DFT results

α-cristobalite SiO2(101) with 4.9 single silanols per nm², band of the O-H stretch of hydrogen-bonded OH bonded to Hf and Si (one mode per cell) at the reacting site before the step O-HfI3* + H2S → O-HfI2(SH)* + HI (earlier: HfI4 binds at O-H and loses I as HI), 1.6 nm² cell by rev-vdW-DF2 -> mean internuclear distance r of the bonds taking part in the stretch 0.992 Å